| Crystal | System | Functional | Remark | Nuclear quadrupole coupling constant C_Q of ⁷¹Ga [MHz] | Quadrupole asymmetry parameter η |
|---|---|---|---|---|---|
| InGaZnO4 in a low-density amorphous state at 4.75 g/cm³ | Ga atom (neighbours O at 1.84, 1.86 and 1.87 Å; H at 1.57 Å; nearest metal Zn at 3.14 Å; 1.57 Å from the defect) at an O vacancy holding one H (charge -1; as H on metal; the missing O was bonded to 2 In, 1 Ga and 1 Zn; nearest metals Zn at 2.1 Å, Ga at 2.2 Å, In at 2.6 Å, Ga at 3.2 Å and In at 3.2 Å) | LAK on r2SCAN geometries | such values missed their lab check; a learned potential made the glass; it may ionize in a larger cell; metals trap two of the electrons, and in HSE06 such forms are almost never as stable as charge +1; includes a lasting rearrangement of the glass | -15.4 | 0.63 |
| amorphous-phase Ga2O3 | Ga atom (neighbours O at 1.83, 1.86, 1.88 and 1.95 Å; nearest metal Ga at 3.00 Å; 1.92 Å from the defect) at an O vacancy (charge +2; the missing O was bonded to 4 Ga; nearest metals Ga at 1.9 Å, Ga at 2.1 Å, Ga at 2.4 Å, Ga at 2.6 Å and Ga at 3.1 Å) | HSE06 on r2SCAN geometries | such values missed their lab check; a learned potential made the glass | -26.2 | 0.67 |